We ran RPBE//PBE0-D3(BJ) on the gas-phase reaction TiCl3 → TiCl2 + Cl and found that its ΔrH(298 K) is 440.7 kJ/mol.
When the reaction F(g) → F(surface) on initially bare Mo(110), after adsorbing 1.2 F per nm² (0.84 nm² cell) is calculated with RPBE//r2SCAN+rVV10 (remark: r2SCAN+rVV10 missed its lab check), the avg. reaction energy, zero to current coverage is -4.61 eV.
We ran DLPNO-CCSD(T)/CBS//B3LYP-D4 plus ωB97M-V/SMD solvation on the aqueous reaction Si(OCH3)(OSiH3)3 + H2O → Si(OH)(OCH3)(OSiH3)2 + SiH3(OH) (undissociated molecules at 1 mol/L in pure water, no explicit solvent) (remark: checked against only a few measurements) and found that its ΔrG(25 °C) is 7.6 kJ/mol.
When Fe_i at the (111) ESF in cubic Si (Fd-3m) (in the q = 0 charge state) is calculated with r2SCAN (VASP) (remark: not checked against measurements), the E_seg at the lowest-energy site in or beside the fault (negative means bound) is -0.003 eV.
We ran r2SCAN+rVV10 on monoclinic HfO2 (P21/c) alloyed with In and Nb at 12.5% and 12.5% of the metal sites, respectively (zero pressure, one Hf24In4Nb4O64 SQS) and found that its average clamped static dielectric constant is 19.0, its smallest principal value of εr^S (static) is 15.3, its ε2^S (static, ε1^S ≤ ε2^S ≤ ε3^S, principal values) is 20.2 and its highest principal component of the static clamped-strain permittivity is 21.5.
We ran r2SCAN+rVV10 on a Br atom (bonded to H, and to Al of the surface) of intact adsorbed HBr on clean AlN(10-10) (coverage 1.08 × 10¹⁴ cm⁻²) (remark: at best metastable, as a reacted form is lower) and found that its bonded Br–H distance is 1.44 Å, its d(Br–Al_surf) is 2.62 Å and its vertical offset Δz from the highest non-H atom of the pre-adsorption surface is 2.2 Å.
We ran r2SCAN+rVV10 on a free-standing HfO2 slab (parent phase: tetragonal P42/nmc, orientation: (100), cation layers: 8) (indices referred to a 3.6 × 3.6 × 5.2 Å cell, 1 × (2 N substituting for 3 O) per 37 Å² surface cell on each side) (remark: not checked against measurements; it may have no barrier to the lower form; only metastable; the k-mesh can miss a band edge) and found that its energy from the valence band maximum to the vacuum level (average of both surfaces) is 5.68 eV, its Eea averaged over the two sides is 1.93 eV and its calculated bandgap (counting any surface states) is 3.8 eV.
When an O atom (bonded to 3 In at 2.07 to 2.12 Å) in amorphous In-Ga-Zn oxide (In:Ga:Zn = 2:1:1) (defect-free, quenched sample 4) is calculated with HSE06 on r2SCAN geometries (remark: such values missed their lab check; a learned potential made the glass), the ¹⁷O C_Q is -3.87 MHz.